Calculated properties

Formula; Case; Functional; Remark; Result
a-HfO2 carrying 6.7 OH nm⁻², 1.7 nm⁻² of which were then replaced by Cl; recoil ejection of Hf from the surface, outward normal kick of 12.68 eV, Hf site with 6 Hf-O and 1 Hf-Cl bonds to the surface, 3.57 Å down from the uppermost atom, 1.19 nm² surface cell at 0 K, one trajectory; r2SCAN molecular dynamics; "may be off, as the trajectory didn't conserve energy well; a learned potential made the glass"; "polar ejection angle θ of HfCl(OH)3 at the moment of escape 6 °; E∥ of HfCl(OH)3 as it clears the surface 0.00 eV; E_kin (rot. + vib.) of the outgoing HfCl(OH)3 as it escapes the surface 1.60 eV; Ek(slab) when the HfCl(OH)3 gets clear of the surface 1.73 eV; maximum atomic displacement in the slab as the HfCl(OH)3 clears the surface 2.30 Å"
initially bare amorphous InGaZnO4 surface modified by 7.7 added HF per nm²; recoil ejection of InF from the surface, outward-normal kick to InF (3× In-O, 2× In-F surface bonds, In at −1.80 Å relative to the highest atom), 1.16 nm² cell area, 0 K, one trajectory, 8.361 eV recoil; r2SCAN molecular dynamics; "may be off, as the trajectory didn't conserve energy well; a learned potential made the glass"; "polar ejection angle θ of InF2(OH) at the moment of escape 19 °; E∥ of InF2(OH) as it clears the surface 0.04 eV; E_kin (rot. + vib.) of the outgoing InF2(OH) as it escapes the surface 0.96 eV; Ek(slab) when the InF2(OH) gets clear of the surface 1.08 eV; maximum atomic displacement in the slab as the InF2(OH) clears the surface 2.27 Å"
F-modified α-Al2O3(0001) (O → 2 F, 7.3 nm⁻², from the bare surface); recoil ejection of AlF from the surface, outward-normal kick to the whole AlF group incl. shared ligands, 2 Al-O, 3 Al-F and 1 F-Al bonds to the surface, Al 1.30 Å below the highest atom, 1.37 nm² cell, 0 K, one trajectory, 8.921 eV recoil; r2SCAN molecular dynamics; may be off, as the trajectory didn't conserve energy well; "polar ejection angle θ of AlF3 at the moment of escape 52 °; E∥ of AlF3 as it clears the surface 0.44 eV; E_kin (rot. + vib.) of the outgoing AlF3 as it escapes the surface 1.13 eV; Ek(slab) when the AlF3 gets clear of the surface 1.64 eV; maximum atomic displacement in the slab as the AlF3 clears the surface 1.00 Å"
monoclinic ZrO2(001), bare and reconstructed; recoil ejection of Zr from the surface, Zr sitting 0.92 Å below the top atom, 5-fold coordinated to substrate O, one run after a 12.57 eV kick straight out along the normal, lateral cell area 1.07 nm², 0 K; r2SCAN molecular dynamics; may be off, as the trajectory didn't conserve energy well; "polar ejection angle θ of ZrO2 at the moment of escape 17 °; E∥ of ZrO2 as it clears the surface 0.09 eV; E_kin (rot. + vib.) of the outgoing ZrO2 as it escapes the surface 0.86 eV; Ek(slab) when the ZrO2 gets clear of the surface 0.88 eV; maximum atomic displacement in the slab as the ZrO2 clears the surface 0.55 Å"